[PET-OMAD-S (machine-learned potential)] nickel sulphide [Fm-3m]: bulk modulus B0 = 157 GPa [measured: NiS (phase not stated): bulk modulus = 156 GPa]
[PET-OMat-S (machine-learned potential)] Ga5HfY2 [I4mm]: bulk modulus B0 = 77 GPa
[GGA-PBEsol] As5Ga3In4P2 [R3m]: bulk modulus B0 = 62 GPa
[PET-OMAD-S (machine-learned potential)] InMg2SnSr [I4mm]: bulk modulus B0 = 38 GPa